Simulation summary

When LaAg$_2$Si$_2$ in P4/nmm is calculated with r²SCAN, the mean Bader basin volume (La) is 22.3 Å³, the mean Bader basin volume (Ag) is 20.2 Å³ and the mean Bader basin volume (Si) is 18.9 Å³.
When Ba$_5$Au$_3$ in P6$_3$/mcm is calculated with r²SCAN, the mean Bader basin volume (Ba) is 34.7 Å³ and the mean Bader basin volume (Au) is 44.3 Å³.